DFT results

## CrMoTi2 in Pmma
r²SCAN results
ΔH_f: -0.02 eV/atom